## a single W adatom on Mo(110) with Sb in a quarter of its top layer
r²SCAN+rVV10 results
remark: a lower site may have been missed; the adatom is metastable, as it's lower once it enters or rearranges the surface; the adatom is partly embedded, or the surface buckles under it; the added element's arrangement is assumed
nearest-neighbour distance to Mo at the preferred adsorption site: 2.44 angstrom
height h at the preferred adsorption site, above the top atom of the clean surface: 1.24 angstrom
Bader charge q in the most favorable site: -0.11 e
adatom local spin magnetic moment, magnitude, by Hirshfeld analysis at the energetically most favorable site: 0.00 μ_B